DFT (PBEsol) run on MgSnBr6 in R-3, -1.5% biaxial strain in the (0001) plane finished: lowest zone-center optical phonon frequency (negative if imaginary) = 47.18 cm⁻¹
DFT (r2SCAN) run on tetragonal ZnHg4S5 in I-4m2, -0.5% uniaxial strain along [100] finished: lowest zone-center optical phonon frequency (negative if imaginary) = 12.94 cm⁻¹
DFT (PBEsol) run on cubic indium monotelluride (InTe) in Fm-3m, -3% uniaxial strain along [111] finished: lowest zone-center optical phonon frequency (negative if imaginary) = 90.77 cm⁻¹
DFT (PBEsol) run on trigonal Al2InN3 in P-3m1 finished: lowest zone-center optical phonon frequency (negative if imaginary) = 154.8 cm⁻¹, average lattice thermal conductivity at 300 K = 14.57 W/m-K, lattice thermal conductivity perpendicular to the c axis at 300 K = 15.47 W/m-K, c-axis lattice thermal conductivity at 300 K = 12.77 W/m-K, isotopically pure lattice thermal conductivity κ_pure at 300 K, averaged over x, y and z = 14.58 W/m-K